Computed values

| crystal | case | method | remark | result |
|---|---|---|---|---|
| Si-H cleavage by NH2O⁻(aq) in Si(SiH3)2(OH)-H (cluster model for Si) | 3 further explicit waters, etchant at 1 mol/L, associative path | LC-ωPBE-D3(BJ)/SMD//B3LYP-D4 | this method missed its lab check | Gibbs free energy of association of the separated reactants into the reactant complex at 25 °C -15.4 kJ mol⁻¹; first transition-state free energy with respect to infinitely separated reactants (silicon–oxygen bond formation and hydrogen transfer, 25 °C) 14.7 kJ mol⁻¹; free energy ΔG of the reaction intermediate referenced to infinitely separated reactants (adduct, 25 °C) -8.0 kJ mol⁻¹; G(TS2) − G(separated reactants) for Si–H cleavage with 2 H transfers at 25 °C 40.8 kJ mol⁻¹; relative free energy of the product complex (PC) at 25 °C, with the sum of the isolated reactants set to zero -80.7 kJ mol⁻¹ |
| wet-chemical step in which aqueous HF2⁻ breaks the Si-Cl bond on post-halogen-etch silicon (modeled as the cluster Si(SiH3)3-Cl) | 3 further explicit waters, etchant at 1 mol/L, associative path | r2SCAN-D4/SMD//B3LYP-D4 | this method missed its lab check | Gibbs free energy of association of the separated reactants into the reactant complex at 25 °C 22.4 kJ mol⁻¹; free energy of the Si–F bond-forming transition state TS1 relative to the isolated reactants at 25 °C 26.1 kJ mol⁻¹; free energy ΔG of the reaction intermediate referenced to infinitely separated reactants (adduct, 25 °C) -7.6 kJ mol⁻¹; relative free energy of the product complex (PC) at 25 °C, with the sum of the isolated reactants set to zero -21.2 kJ mol⁻¹ |
| the aqueous oxidation of the Si-Ge bond of SiH2(GeH3)-GeH3 (a cluster model of SiGe) by Br2 | 3 further explicit waters, etchant at 1 mol/L, one-step oxidation | PBE0-D3(BJ)/SMD//B3LYP-D4 | this method missed its lab check | Gibbs free energy of association of the separated reactants into the reactant complex at 25 °C 27.5 kJ mol⁻¹; Gibbs energy of the transition state relative to the separated reactants (Si-O forms, Ge-Br forms, Si-Ge breaks, Br-Br breaks and H transfer, 25 °C) 72.7 kJ/mol; relative free energy of the product complex (PC) at 25 °C, with the sum of the isolated reactants set to zero -233.0 kJ mol⁻¹ |
| aqueous Si–Si bond cleavage in SiH2(OH)-SiH3 (a cluster model of silicon) by H2O with the assistance of NH3 | 3 further explicit waters, etchant at 1 mol/L, associative path | DLPNO-CCSD(T)/CBS//B3LYP-D4 plus ωB97M-V/SMD solvation | this method missed its lab check | Gibbs free energy of association of the separated reactants into the reactant complex at 25 °C 24.5 kJ mol⁻¹; first transition-state free energy with respect to infinitely separated reactants (silicon–oxygen bond formation and hydrogen transfer, 25 °C) 61.1 kJ mol⁻¹; Gibbs free energy of the first intermediate (adduct) relative to the separated reactants at 25 °C 52.7 kJ mol⁻¹; Gibbs free energy of TS2 (Si–Si bond cleavage) relative to the separated reactants at 25 °C 63.8 kJ mol⁻¹; relative Gibbs energy ΔG of INT2 (bond cleaved, incoming group bound to the central atom, 25 °C, separated reactants as zero) 39.2 kJ mol⁻¹; relative Gibbs energy of the third transition state (hydrogen transfer, 25 °C, separated reactants = 0) 45.3 kJ mol⁻¹ |
| the aqueous cleavage of the Si-N bond of Si(NH2)2(OH)-NH2 (a cluster model of silicon nitride) by water (helped by NH3) | 3 further explicit waters, etchant at 1 mol/L, direct path with no adduct | LC-ωPBE-D3(BJ)/SMD//B3LYP-D4 | this method missed its lab check | Gibbs free energy of association of the separated reactants into the reactant complex at 25 °C 16.1 kJ mol⁻¹; ΔGTS vs. isolated reactants (Si–O formation + Si–N scission + H transfer, T = 25 °C) 58.1 kJ mol⁻¹; relative free energy of the product complex (PC) at 25 °C, with the sum of the isolated reactants set to zero -35.8 kJ mol⁻¹ |
| Si-N bond scission by aqueous H3PO4 in Si(OH)3-N(SiH3)2 (a model cluster for Si3N4) | 3 further explicit waters, etchant at 1 mol/L, associative path | ωB97M-V/SMD//B3LYP-D4 | this method missed its lab check | Gibbs free energy of association of the separated reactants into the reactant complex at 25 °C 15.6 kJ mol⁻¹ |
| HF2⁻ attack on a GeH2(SiH3)-SiH3 cluster representing SiGe with Ge–Si bond rupture in aqueous medium | 2 further explicit waters, etchant at 1 mol/L, direct path with no adduct | PBE0-D3(BJ)/SMD//B3LYP-D4 | this method missed its lab check | Gibbs free energy of association of the separated reactants into the reactant complex at 25 °C 27.4 kJ mol⁻¹; ΔGTS vs. isolated reactants (Ge–F formation + Ge–Si scission + H transfer, T = 25 °C) 161.8 kJ mol⁻¹; relative free energy of the product complex (PC) at 25 °C, with the sum of the isolated reactants set to zero 37.9 kJ mol⁻¹ |
| the aqueous cleavage of the Zn-Te bond of Zn(OH)(H2O)2-TeH (a cluster model of ZnTe) by HCl | 3 further explicit waters, etchant at 1 mol/L, its parts already together, a path on which the metal first binds the new group | r2SCAN-D4/SMD//B3LYP-D4 | this method missed its lab check; includes the metal's uptake of water; the metal may hold too few waters | Gibbs free energy of association of the separated reactants into the reactant complex at 25 °C -58.3 kJ mol⁻¹; free energy of the Zn–Cl bond-forming transition state TS1 relative to the isolated reactants at 25 °C -40.4 kJ mol⁻¹; ΔG(INT) relative to isolated reactants (bond unbroken, new metal-bound group other than H₂O, T = 25 °C) -74.6 kJ mol⁻¹; relative free energy of the product complex (PC) at 25 °C, with the sum of the isolated reactants set to zero -37.3 kJ mol⁻¹ |
| the aqueous cleavage of the Sn-O bond of Sn(OH)3-OSi(OH)3 (a cluster model of a silicate of Sn) by HF2⁻ | 3 further explicit waters, etchant at 1 mol/L, a path on which the metal first binds the new group | PBE0-D3(BJ)/SMD//B3LYP-D4 | this method missed its lab check; includes the metal's uptake of water; the metal may hold too few waters; forms with a further bridge, which can be much lower, were left out | Gibbs free energy of association of the separated reactants into the reactant complex at 25 °C -49.4 kJ mol⁻¹; ΔG(TS2) vs. separated reactants (Sn–F formation, 2 H transfers, 25 °C) -26.9 kJ mol⁻¹; Gibbs free energy change at 25 °C from the separated reactants to the second intermediate, with the bond intact and a new non-water ligand on the metal center -67.3 kJ mol⁻¹; ΔG‡ for Sn-O bond cleavage via TS3 measured from the separated reactants at 25 °C -47.6 kJ mol⁻¹ |
| OH⁻ attack on a Ge(OH)-OGeOH cluster representing GeO with Ge–O bond rupture in aqueous medium | 3 further explicit waters, etchant at 1 mol/L, associative path | LC-ωPBE-D3(BJ)/SMD//B3LYP-D4 | this method missed its lab check | Gibbs free energy of association of the separated reactants into the reactant complex at 25 °C 19.6 kJ mol⁻¹; first transition-state free energy with respect to infinitely separated reactants (germanium–oxygen bond formation and hydrogen transfer, 25 °C) 17.9 kJ mol⁻¹; Gibbs free energy of the first intermediate (adduct) relative to the separated reactants at 25 °C -52.3 kJ mol⁻¹; ΔG(TS2, 2 H transfers) vs. separated reactants at 25 °C 2.3 kJ mol⁻¹; G(INT2, adduct) − G(separated reactants) at 25 °C -6.0 kJ mol⁻¹; ΔG‡ for Ge-O bond cleavage via TS3 measured from the separated reactants at 25 °C 22.7 kJ mol⁻¹ |
| the aqueous oxidation of the Ge-H bond of Ge(SiH3)2(OH)-H (a cluster model of SiGe) by HO2⁻ | 3 further explicit waters, etchant at 1 mol/L, one-step oxidation | ωB97M-V/C-PCM//B3LYP-D4 | this method missed its lab check | Gibbs free energy of association of the separated reactants into the reactant complex at 25 °C 20.8 kJ mol⁻¹; relative free energy of the product complex (PC) at 25 °C, with the sum of the isolated reactants set to zero -358.5 kJ mol⁻¹ |
| the aqueous cleavage of the Si-O bond of Si(CH3)2-O in the ring Si(CH3)2O(SiH2O) (a cluster model of a low-k organosilicate) by HF with H3O⁺ | 3 further explicit waters, etchant at 1 mol/L, its parts already together, associative path | LC-ωPBE-D3(BJ)/SMD//B3LYP-D4 | this method missed its lab check | Gibbs free energy of association of the separated reactants into the reactant complex at 25 °C 27.8 kJ mol⁻¹; first transition-state free energy with respect to infinitely separated reactants (silicon–fluorine bond formation and hydrogen transfer, 25 °C) 41.0 kJ mol⁻¹; Gibbs free energy of the first intermediate (adduct) relative to the separated reactants at 25 °C 43.2 kJ mol⁻¹; G(INT2, adduct) − G(separated reactants) at 25 °C 28.1 kJ mol⁻¹; ΔG‡ for Si-O bond cleavage via TS3 measured from the separated reactants at 25 °C 39.0 kJ mol⁻¹; relative free energy of the product complex (PC) at 25 °C, with the sum of the isolated reactants set to zero -93.6 kJ mol⁻¹ |
| Si–F bond cleavage in Si(OH)3-F via acid hydrolysis with H3O⁺ in water | 2 further explicit waters, etchant at 1 mol/L, associative path | r2SCAN-D4/SMD//B3LYP-D4 | this method missed its lab check; probably too high, as the hydronium must stay beside the bond | Gibbs free energy of association of the separated reactants into the reactant complex at 25 °C 17.5 kJ mol⁻¹; free energy of the Si–O bond-forming transition state TS1 relative to the isolated reactants at 25 °C 53.0 kJ mol⁻¹; free energy ΔG of the reaction intermediate referenced to infinitely separated reactants (adduct, 25 °C) 52.8 kJ mol⁻¹; ΔG(separated reactants → TS2) for Si–F bond cleavage with 2 transfers of H at 25 °C 83.0 kJ mol⁻¹; relative free energy of the product complex (PC) at 25 °C, with the sum of the isolated reactants set to zero 55.1 kJ mol⁻¹ |
| In(OH)2(H2O)-AsH2 + H2O2 reaction in water (In–As bond oxidation, cluster model of InAs) | 1 further explicit water, etchant at 1 mol/L, multistep oxidation | ωB97M-V/SMD//B3LYP-D4 | this method missed its lab check; includes the metal's uptake of water; the metal may hold too few waters | Gibbs free energy of association of the separated reactants into the reactant complex at 25 °C -1.6 kJ mol⁻¹; ΔG_INT1 vs. separate reactants (oxidant split, bond unbroken, no new ligand other than H2O on the metal, 25 °C) -251.2 kJ mol⁻¹; G(TS2) − ΣG(isolated reactants) for the In–O bond-forming step at 25 °C -241.9 kJ mol⁻¹; Gibbs energy of the second intermediate relative to the separated reactants (with the bond whole and a new group other than water on the metal after the oxidant has split, 25 °C) -244.9 kJ/mol; ΔG‡ for In-As bond cleavage via TS3 measured from the separated reactants at 25 °C -243.8 kJ mol⁻¹; relative free energy of the product complex (PC) at 25 °C, with the sum of the isolated reactants set to zero -264.9 kJ mol⁻¹ |
| OH⁻ attack on an Al(OH)2(H2O)-PH2 cluster representing AlP with Al–P bond rupture in aqueous medium | 3 further explicit waters, etchant at 1 mol/L, hydrolysis | LC-ωPBE-D3(BJ)/SMD//B3LYP-D4 | this method missed its lab check; includes the metal's uptake of water; the metal may hold too few waters | Gibbs free energy of association of the separated reactants into the reactant complex at 25 °C -59.8 kJ mol⁻¹; relative free energy of transition state 1 from the separated reactants, Al–P dissociation, 25 °C -21.1 kJ mol⁻¹; free energy of the intermediate referenced to the isolated reactants, bond broken with no new group other than water on the metal, T = 25 °C -45.9 kJ mol⁻¹; relative free energy of the product complex (PC) at 25 °C, with the sum of the isolated reactants set to zero -129.8 kJ mol⁻¹ |
| aqueous cleavage of the Si-O bond of Si(OH)2-O in the ring Si(OH)2O(SiH2O)4 (a cluster model of SiO2) by F⁻ with NH4⁺ | 3 further explicit waters, etchant at 1 mol/L, its parts already together, associative path | LC-ωPBE-D3(BJ)/SMD//B3LYP-D4 | this method missed its lab check | Gibbs free energy of association of the separated reactants into the reactant complex at 25 °C 4.6 kJ mol⁻¹; free energy of the Si–F bond-forming transition state TS1 relative to the isolated reactants at 25 °C 38.9 kJ mol⁻¹; free energy ΔG of the reaction intermediate referenced to infinitely separated reactants (adduct, 25 °C) 19.3 kJ mol⁻¹; ΔG of TS2 vs. separated reactants (Si–O cleavage, 25 °C) 62.5 kJ mol⁻¹; relative free energy of the product complex (PC) at 25 °C, with the sum of the isolated reactants set to zero 31.9 kJ mol⁻¹ |